Computed values

We ran r2SCAN on WTh2SiN6 (space group R-3, rhombohedral) and found that its net spin moment is 0.00 μB/atom. When yttrium monocarbide (space group I-42d, tetragonal) is calculated with r2SCAN+rVV10, the net spin moment is 0.00 μB/atom. We ran r2SCAN+rVV10 on VIn2AsSe6 (space group P-1, triclinic) (remark: the magnetic order is undecided) and found that its net spin moment is 0.20 μB/atom. We ran r2SCAN on BeCo2Ti (space group Fm-3m, cubic) and found that its net spin moment is 0.00 μB/atom. We ran r2SCAN+U on VGaCoO4 (space group Imma, orthorhombic) and found that its net spin moment is 0.14 μB/atom. When In8C (space group Fm-3m, cubic) is calculated with r2SCAN, the net spin moment is 0.00 μB/atom. We ran r2SCAN+U+rVV10 on RuZrNi2Cl12 (space group Pc, monoclinic) (remark: the magnetic order is undecided) and found that its net spin moment is 0.12 μB/atom. When V3LaO6 (space group P63, hexagonal) is calculated with r2SCAN+U (remark: the magnetic order is undecided), the net spin moment is 0.00 μB/atom. When Al2NbTi2 (space group R-3m, rhombohedral) is calculated with r2SCAN, the net spin moment is 0.00 μB/atom. We ran r2SCAN+rVV10 on rock-salt PbSe (space group Fm-3m) and found that its net spin moment is 0.00 μB/atom. We ran r2SCAN on MoTl2Se4 (space group P21/c, monoclinic) and found that its net spin moment is 0.00 μB/atom. When Al6GaIn5O18 (space group P-31m, trigonal) is calculated with HSE06, the net spin moment is 0.00 μB/atom. When CuSr4O5 (space group Immm, orthorhombic) is calculated with r2SCAN, the net spin moment is 0.00 μB/atom. We ran r2SCAN on HfInAuO5 (space group R3m, rhombohedral) and found that its net spin moment is 0.00 μB/atom. We ran HSE06 on RuAlSrBaO6 (space group F-43m, cubic) and found that its net spin moment is 0.00 μB/atom. When CoAc2N2 (space group I4/mmm, tetragonal) is calculated with r2SCAN, the net spin moment is 0.00 μB/atom.